Simulation summary

rutile TiO2 codoped with 3 Sb_Ti and 1 Li_Ti per 16 f.u., lowest arrangement found, stress-free, space group C2, the ideal rutile cell's axes a ≤ b by PBEsol on r2SCAN+rVV10 geometries (remark: not checked against measurements; the rutile cell can't hold a distortion that may lower it) → mean Born dynamical charge of lithium in the a direction 1.30 e, mean Born effective charge Z*bb of Li 1.36 e, average dynamical effective charge of lithium in the c direction 1.29 e, mean Born dynamical charge of oxygen in the a direction -2.69 e, mean Born effective charge Z*bb of O -2.72 e, average dynamical effective charge of oxygen in the c direction -3.20 e